Calculated properties

Within WC, the (112̄0) facet of hexagonal BiPd (P6₃/mmc) (4.3 Å thick film) is found to have a work function Φ of 3.74 eV. Na4Sb4Se7S (R3m) was studied in BLYP (remark: doubtful: it includes the strain energy of another functional's geometry), where its formation enthalpy equals -0.61 eV atom⁻¹. AlInSb2 (P-4m2) was studied in DFT-PBE, where its computed bandgap energy equals 0.26 eV. SnPb3Ge4 (Amm2) was studied in PET-MAD-S 1.6 (machine-learned potential), where its polycrystalline shear modulus in the Voigt-Reuss-Hill approximation equals 18.96 GPa, its Young's modulus E in the Hill approximation equals 50.07 GPa, its highest Γ-point phonon frequency of the simulation cell equals 209.0 cm-1, its νH equals 0.321, its vL (polycrystal) equals 3.247 km/s and its aggregate shear-wave velocity VS equals 1.669 km/s.